Calculated properties

r2SCAN+D3(BJ) gives ordered GaSe0.75S0.25 (Pmc2_1) a hole effective mass m_h* harmonically averaged over directions of 0.366 m₀.

SOGGA predicts that K2Mg2Si2O7 (P-31m) (remark: doubtful: it includes the strain energy of another functional's geometry) has a ΔE_f of -2.62 eV/atom.

HSE06 gives NiAs-type magnesium telluride (P6_3/mmc) a calculated energy band gap of 1.48 eV. As measured, MgTe (phase not stated) has a band gap of 3.5 eV (approximate value).

PET-OMat-S (machine-learned potential) predicts that a (11-20) slab of MgCrF6 (P312) (4.8 Å film) has a surface energy γ of 0.28 J/m².

HSE06 gives a (10-10) slab of KCoCl3 (P6_3/mmc) (5.9 Å film) a maximum site-projected spin moment of 2.715 μB.

HSE06 predicts that Fe5Sb3As (Imm2) (remark: doubtful: it includes the strain energy of another functional's geometry) has a ΔE_f of 0.06 eV/atom.

HSE06 gives Pb2In3GaO8 (R-3m) a density of 7.863 g cm⁻³, an average nearest-neighbor distance ⟨d_NN⟩ of 2.122 Å, an a of 6.777 Å, a c-axis length of 15.23 Å, an average distance d_avg from In to the 6 nearest atoms of 2.211 Å and an average distance d_avg from Ga to the 6 nearest atoms of 2.029 Å.

HSE06 predicts that Ce replacing La (site 2 of 2) in NaLa2NbO6 (R3) (1 in 6) (remark: doubtful) has a calculated widest band gap in the vicinity of the Fermi level of 3.407 eV.

PBEsol gives Sr4Ca4Mg3Ag (P1) a ΔE_f of -0.04 eV/atom.

PET-OMat-S (machine-learned potential) gives InGaAl2B2P6 (P1) a Voigt–Reuss–Hill shear modulus of 56.50 GPa, an E_Hill of 140.7 GPa, a largest normal-mode wavenumber at the simulation cell's Brillouin-zone center of 693.3 cm-1, a ΔE_mix vs. Cm InAlBP3 and Cm GaAlBP3 of 7.230 meV atom⁻¹, an isotropic Poisson ratio (VRH) of 0.245 and a Vickers hardness H_V from an empirical formula of 8.532 GPa.

r²SCAN predicts that Ba2Pt8As (Cm) has a N(E) within ~0.4 eV of E_F of 0.478 states/eV per atom.

HSE06 gives Re substituting for Zn in ZnTe (F-43m) (1 in 16) a calculated E_LUMO − E_HOMO of 0.117 eV, a total spin moment m_s of the cell of 1 μB and a maximum site-projected spin moment of 0.723 μB.

MACE-MPA-0 (machine-learned potential) gives the neutral Se vacancy (site 3 of 3) in Pb3SnSSe3 (Pmm2) (32-atom cell, from the pure elements) an energy of formation of 1.96 eV.

PBEsol gives a (110) slab of MnPd4Al5 (P4/mmm) (6.4 Å film) a surface energy γ of 1.50 J/m².

LDA predicts that Ni2MnGa (I4/mmm) has a N(E) within ~0.2 eV of E_F of 0.626 states/eV per atom, a Fermi-surface average of v_F of 3.168 10⁵ m/s, a degree of spin polarisation around E_F of -19.60 % and a maximum site-projected spin moment of 3.051 μB. Measurements on Ni2MnGa (L2_1, Fm-3m) find an ordered moment of 3.86 μB (for Mn).

r²SCAN predicts that Cd replacing In in InCu3O2 (Ibam) (16.7% Cd) has a N(E) within ~0.4 eV of E_F of 0.188 states/eV per atom.